Calculated properties

## TiMoN (space group P4/nmm)
r²SCAN results
D(E) averaged from about 0.2 eV below to about 0.2 eV above E$_F$: 0.557 states/eV per atom

## cubic CaCu$_4$Tl (space group F-43m)
HSE06 results
D(E) averaged from about 0.2 eV below to about 0.2 eV above E$_F$: 0.361 states/eV per atom
G$_H$: 33.09 GPa
E$_{Hill}$: 86.73 GPa
elastic constant C$_{11}$: 113.1 GPa
elastic constant C$_{12}$: 58.04 GPa
elastic constant C$_{44}$: 37.42 GPa

## tetragonal BePd$_2$ (space group I4/mmm)
r²SCAN results
D(E) averaged from about 0.2 eV below to about 0.2 eV above E$_F$: 0.304 states/eV per atom
average band velocity magnitude at E$_F$: 8.570 10⁵ m/s
intraband plasma frequency ω$_p$ (isotropic average): 7.140 eV
bare in-plane plasma frequency ω$_p$,ab: 7.393 eV
c-axis Drude plasma frequency: 6.604 eV
orientationally averaged ρλ figure of merit: 9.233 10⁻¹⁶ Ω m²

## hexagonal Ti$_6$GaSi (space group P-6m2)
HSE06 results
D(E) averaged from about 0.2 eV below to about 0.2 eV above E$_F$: 0.401 states/eV per atom

## tetragonal ordered YTe$_{0.5}$Se$_{0.5}$ (space group P4mm), on the lattice of In2TeSe
PBEsol results
D(E) averaged from about 0.2 eV below to about 0.2 eV above E$_F$: 0.591 states/eV per atom
average band velocity magnitude at E$_F$: 5.130 10⁵ m/s
intraband plasma frequency ω$_p$ (isotropic average): 4.222 eV
bare in-plane plasma frequency ω$_p$,ab: 4.595 eV
c-axis Drude plasma frequency: 3.354 eV
orientationally averaged ρλ figure of merit: 16.79 10⁻¹⁶ Ω m²

## Ti5Zr (space group P-62m)
PBEsol results
D(E) averaged from about 0.2 eV below to about 0.2 eV above E$_F$: 1.135 states/eV per atom

## cubic Sr$_3$CaAu (space group Pm-3m)
HSE06 results
D(E) averaged from about 0.2 eV below to about 0.2 eV above E$_F$: 0.726 states/eV per atom

## Ta5Rh (space group Cmmm)
MS-PBEl results
D(E) averaged from about 0.2 eV below to about 0.2 eV above E$_F$: 0.735 states/eV per atom

## orthorhombic HfNi$_5$ (space group Cmmm), +3% biaxial strain in the (100) plane, other dimensions held
LDA results
remark: doubtful: the average over energy may be far from the value at the Fermi level itself, and can even change the other way
D(E) averaged from about 0.2 eV below to about 0.2 eV above E$_F$: 1.128 states/eV per atom

## hexagonal LuNiGa (space group P-6m2)
optPBE-vdW results
D(E) averaged from about 0.2 eV below to about 0.2 eV above E$_F$: 0.705 states/eV per atom
average band velocity magnitude at E$_F$: 4.612 10⁵ m/s

## tetragonal BaSb$_2$O$_6$ (space group P4/mmm), +2% biaxial strain in the (001) plane, other dimensions held
MS1 results
D(E) averaged from about 0.2 eV below to about 0.2 eV above E$_F$: 0.270 states/eV per atom
strain energy E$_s$: 11.24 meV per atom
average in-plane stress (tensile positive): 6.286 GPa

## AuAgIn (space group P4/nmm)
N12 results
D(E) averaged from about 0.2 eV below to about 0.2 eV above E$_F$: 0.336 states/eV per atom